First-principles data

At the r²SCAN+rVV10 level, polar orthorhombic Hf0.5Zr0.5O2 (space group Pca2_1) with 6.25% of the cations replaced by Mg and 12.5% by Ta (stress-free, one quasi-random Hf13Zr13Ta4Mg2O64 cell) shows an effective coordination number of Mg of 6.1, a mean bond length of Mg of 2.146 Å, an effective coordination number of O of 3.3 and a mean bond length of O of 2.118 Å. At the r²SCAN+rVV10 level, rocksalt MgO with 4 Sc_Mg and 2 V_Mg per 16 f.u. (lowest arrangement found, stress-free, space group C2/m) (remark: not checked against measurements) shows an effective coordination number of Mg of 5.8, a largest displacement of Mg from its ideal site of 0.11 Å and a largest displacement of O from its ideal site of 0.23 Å. According to r²SCAN+rVV10, Mg-substituted polar orthorhombic HfO2 with Mg on 3.12% of cation sites and 1.56% of the O sites vacant to compensate it (clamped to the polar phase's (001) plane at +2% biaxial strain, in its own lowest orientation, one quasi-random Hf31MgO63 cell) has an effective coordination number of Mg of 5.2, a mean bond length of Mg of 2.100 Å, an effective coordination number of Hf of 6.6, a mean bond length of Hf of 2.135 Å, an effective coordination number of O of 3.4 and a mean bond length of O of 2.134 Å.